Calculated properties

HSE06 run on TaAl2 [P6/mmm] finished: cell volume per atom = 16 A^3/atom
r2SCAN run on TaNiCu [P-6m2, hexagonal] finished: cell volume per atom = 13 A^3/atom
PET-MAD-S 1.6+D3(BJ) (machine-learned potential) run on MgSc2Te4 [R-3m, rhombohedral] finished: second-order elastic constant C44 = 13.86 GPa, polycrystalline Poisson's ratio ν (Hill average) = 0.242
HSE06+D3(BJ) run on SiGe3S4Se4 [Imm2] finished: effective mass of electrons = 0.30 m_e
r2SCAN run on Ba2CdO3 [C2/c, monoclinic] finished: effective mass of electrons = 0.43 m_e
rSCAN run on Al3Ga2P3Se3 [Pmm2, orthorhombic] finished: ΔE_f = -0.8 eV/atom
CAM-B3LYP run on AgGa3As2Se2 [P-4m2], +1.2% biaxial strain in the (110) plane finished: computed minimum vertical band gap = 3.150 eV, strain energy = 2.067 meV atom⁻¹, mean in-plane normal stress in the tension-positive convention = 1.131 GPa
HSE06 run on Zn2SnSiSb4 [I-4, tetragonal] finished: ΔE_f = -0.1 eV/atom
SevenNet-l3i5 (machine-learned potential) run on SnTaNbO6 [Cm, monoclinic], -1% biaxial strain parallel to (001) finished: cell volume per atom = 15 A^3/atom
LDA run on Al3BAs4 [Pmm2, orthorhombic] finished: computed minimum vertical band gap = 0.696 eV
LDA run on C15 TiCo2 [Fd-3m, cubic], under biaxial strain of +3% in the (110) plane, other dimensions fixed finished: average DOS within approximately ±0.2 eV of the Fermi level = 1.517 states/eV per atom
r2SCAN+SOC run on Ca4N2HBr [R-3m, rhombohedral] finished: computed band-gap energy = 2.6 eV
PBEsol run on Cd2Sb2O7 (cadmium pyroantimonate) [C2/m, monoclinic] finished: transverse acoustic velocity v_T in polycrystalline form = 2.038 km s⁻¹, Debye temperature derived from elastic moduli = 273.7 K
LC-ωPBE run on MgHg4SeTe4 [Imm2, orthorhombic] finished: cell volume per atom = 32 A^3/atom
PBEsol run on Na2AgAuSe2 [P-6m2, hexagonal] finished: average DOS within approximately ±0.2 eV of the Fermi level = 0.039 states/eV per atom
SevenNet-l3i5 (machine-learned potential) run on In4GaAs4Sb [R3m, rhombohedral] finished: cell volume per atom = 30 A^3/atom